OFR2 run on GaZn2Rh6Hf3 (space group Immm, orthorhombic) (remark: doubtful: it includes the strain energy of another functional's geometry) finished: formation energy per atom = -0.9 eV/atom
DFT-HSE06 run on ZnLaP (space group Cmcm, orthorhombic) finished: density of states N(E) averaged over approximately E_F ± 0.4 eV = 0.279 states/eV per atom
PET-OMAD-S+D3(BJ) (machine-learned potential) run on HfSiC2 (space group P63mc, hexagonal) finished: lowest zone-center optical phonon frequency (negative if imaginary) = 48.03 cm⁻¹
r2SCAN+D3(BJ) run on TlZnF6 (space group P-1, triclinic) finished: formation energy per atom = -1.9 eV/atom
r2SCAN+D3(BJ)-ATM run on Cu4Ti3 (space group I4/mmm, tetragonal), (001)-plane biaxial strain: +2% finished: calculated band gap = 0.0 eV
DFT-HSE06 run on Al6PtNiRh4 (space group I4/mmm, tetragonal) finished: formation energy per atom = -1.2 eV/atom
r2SCAN+SOC run on ordered Ba0.5Ca0.5AuAs0.5P0.5 (space group C2/m, monoclinic) (remark: doubtful: it includes the strain energy of another functional's geometry) finished: mixing enthalpy with respect to P-3m1 BaCaAu2As2 and P-3m1 BaCaAu2P2 = -0.333 meV atom⁻¹
PET-OMat-S (machine-learned potential) run on CuTaSe2 (space group P63mc, hexagonal) finished: formation energy per atom = -0.5 eV/atom